Computed values

3C-SiC (F-43m) with Te on 6.25% of the C sites (3.0×10²¹ cm⁻³), periodic array of neutral dopants, at the undoped r2SCAN lattice, no spin-orbit coupling by HSE06 on r2SCAN geometries (remark: not checked against measurements) -> mean energy of the Te p level in the valence band (above the valence band edge) -0.69 eV, bottom of the Te p level in the valence band (above the valence band edge) -0.81 eV, top of the Te p level in the valence band (above the valence band edge) -0.52 eV, filling of the Te p level in the valence band 100 %, share on Te of the Te p level in the valence band 29 %
N-site-doped GaN (P63mc, [Te]/([Te]+[N]) = 2.78%, N_Te = 1.2×10²¹ cm⁻³), neutral dopants in a periodic supercell, undoped r2SCAN lattice parameters, without SOC by HSE06 on r2SCAN geometries (remark: not checked against measurements; the valence band edge is ill-defined) -> mean energy of the Te p level in the valence band (above the valence band edge) -0.17 eV, bottom of the Te p level in the valence band (above the valence band edge) -0.30 eV, top of the Te p level in the valence band (above the valence band edge) -0.13 eV, filling of the Te p level in the valence band 100 %, share on Te of the Te p level in the valence band 28 %